Formula & Symmetry & Case & Method & Remark & Result & experiment \\
\hline
a single Fe adatom on TiN(111), with a full layer of O in the places of the next N & - & - & transition-state theory on r2SCAN+rVV10 & this method missed its lab check on barriers; an idealized termination & adatom hop rate per path along the easy diffusion direction at 25 °C 6900 s⁻¹; adatom hop rate per path along the easy diffusion direction at 100 °C 420000 s⁻¹; adatom hop rate per path along the easy diffusion direction at 250 °C 4.5e+07 s⁻¹; adatom hop rate per path along the easy diffusion direction at 400 °C 6e+08 s⁻¹ & - \\
outward diffusion of O at the Si-terminated ZrSi2(021) surface & - & axes c < a < b, the most weakly bound atom of an adsorbed layer of 4.9 O atoms/nm² (3 per cell), with the others left on the surface, from its most stable site up to 2.58 Å deep to that on the surface & rev-vdW-DF2 + harmonic transition-state theory & not checked against measurements & log10 of the rate coefficient in 1/s at 200 °C 5.8; log10 of the rate coefficient in 1/s at 300 °C 7.1; log10 of the rate coefficient in 1/s at 400 °C 8.0 & - \\
amorphous In-Ga-Zn oxide (In:Ga:Zn = 1:1:2) & - & H atom (of a hydroxyl; nearest O at 0.988 and 2.45 Å; its O has Zn at 1.98 Å (which has 4 O), In at 2.27 Å (5 O), In at 2.31 Å (5 O); H at 1.59 Å) at two interstitial H from a split H2 (charge 0; as one H on metal and a hydroxyl; the metals nearest to either H are Zn at 1.6 Å, Zn at 2.5 Å, In at 2.6 Å, In at 2.6 Å and In at 2.8 Å) & LAK on r2SCAN geometries & such values missed their lab check, which had only other elements; a learned potential made the glass & quadrupolar coupling C_Q(²H) 0.223 MHz; asymmetry η$_{Q}$ of the quadrupole coupling tensor 0.02 & - \\
amorphous In-Ga oxide (In:Ga = 2:1) & - & O atom (bonded to 3 In and 1 Ga at 1.89 to 2.36 Å), defect-free, quenched sample 8 & r2SCAN with semicore states & such values missed their lab check; a learned potential made the glass & ¹⁷O QCC (C_Q) -2.46 MHz & - \\
Ge(111), with one H on each top Ge atom & - & etch step (*Ge)SiF3 + HF(g) → *GeH + SiF4(g) (HF breaking the last Si-Ge back bond), 1.25 nm² cell & r2SCAN+rVV10 & not checked against measurements & adsorption energy E$_{ads}$ before reaction (negative = exothermic) -0.25 eV; relative energy of the separated products (separated reactants = 0) -1.13 eV; ΔE (separated reactants → adsorbed products) -1.31 eV; desorption energy of the gas-phase product 0.18 eV & - \\
WC & P-6m2, #187 & palladium impurity atoms dissolved, element-rich limits at μ$_{i}$ = μ$_{i}$(pure element) or where a vacancy formation energy reaches zero, other compounds neglected & RPBE on r2SCAN geometries & the same calculation in r2SCAN missed its lab check; this route is in doubt & equilibrium activation energy Q for diffusion via C vacancies in the W-rich limit, measured from its lowest-energy site 8.57 eV; C-rich equilibrium activation enthalpy of diffusion via V_C, with its most stable site as the zero of energy 9.79 eV & - \\
step Ir(1,3-CHD)* ⟶ Ir* + 1,3-CHD* on the (211) surface of Ir & - & chd: 1,3-cyclohexadiene & harmonic transition-state theory on optB88-vdW//rev-vdW-DF2 & the same calculation in rev-vdW-DF2 missed its lab check on barriers; the barrier may be too low, as DFT didn't follow the whole path; the barrier may be far too high, as the path may not begin at the reactant's lowest pose; the saddle is mainly another motion than the bond's breaking & log10(k$_{f}$/s⁻¹) at 200 °C 2.0; log10(k$_{f}$/s⁻¹) at 300 °C 3.9; log10(k$_{f}$/s⁻¹) at 400 °C 5.2; log10 k$_{b}$ (s⁻¹ per site, unit coverages) at 300 °C 3.1 & - \\
Si on Hf's site near the interface of monoclinic HfO2(001) on amorphous SiO2 & - & 3.9 Å into monoclinic HfO$_{2}$ from interface 1, site bonded to 7 O & HISS & one site in one model; includes a wider rearrangement of the stack; involves a charge at which the stack's own anions bond to each other; the same calculation in HSE06 missed its lab check & disproportionation energy U_eff for 2 D^q → D^(q+1) + D^(q−1), q = +1 -0.32 eV & - \\
unmodified palladium (111) & - & ordered monolayer of the carboxylic acid C11H5F17O2 (R-COOH → RCOO* + ½ H2, R = 1H,1H,2H,2H-perfluorodecyl), molecular coverage 2.54 nm⁻², 1 per periodic cell & r2SCAN+rVV10 on rev-vdW-DF2 geometries & this kind of calculation missed its lab check; r2SCAN+rVV10's magnetism here may be an artefact; such changes were mostly too negative; without spin, though the layer may be magnetic & Φ$_{coated}$ − Φ$_{uncoated}$ -0.38 eV & - \\
Si_Ga defect near the Al$_{2}$O$_{3}$/In$_{0.5}$Ga$_{0.5}$As(001) interface with cation termination & - & 3.7 Å into the In$_{0.5}$Ga$_{0.5}$As from interface 1, its upper cation-terminated (001) face against Al$_{2}$O$_{3}$ & hybrid DFT (HSE06) & one site in one model; one charge is only metastable; includes a wider rearrangement of the stack; this method missed its lab check & (+1/0) charge transition level above the VBM of In$_{0.5}$Ga$_{0.5}$As 1.27 eV; (+1/-1) charge transition level above the VBM of In$_{0.5}$Ga$_{0.5}$As 1.15 eV; (0/-1) charge transition level above the VBM of In$_{0.5}$Ga$_{0.5}$As 1.02 eV & - \\
amorphous InGaZnO4 (cooled at 3 K/ps) & - & O atom (bonded to 3 Ga; 2.77 Å from the defect) at an O vacancy holding one H (charge -1; as H on metal; the missing O was bonded to 2 Ga and 2 Zn; nearest metals Ga at 1.6 Å, Zn at 1.7 Å, Zn at 2.0 Å, Ga at 2.5 Å and Zn at 3.4 Å) & LAK on r2SCAN geometries & such values missed their lab check; a learned potential made the glass; it may ionize in a larger cell; metals trap two of the electrons, and in HSE06 such forms are almost never as stable as charge +1 & ¹⁷O QCC (C_Q) 5.79 MHz & - \\
zinc-blende ZnS & F-43m & Sc on Zn's site & hybrid DFT (HSE06) & less sure for a partly filled d or f shell; the host's gap may be too narrow; this method missed its lab check & charge-state transition level (+/0) referenced to the VBM 3.05 eV; charge-state transition level (+/0) under the CBM 0.33 eV & ZnS (phase not stated): defect level below the conduction band = 0.35 eV (for Sc, donor, Zn site), defect level below the conduction band = 0.35 eV (for Sc, donor, on Zn site) \\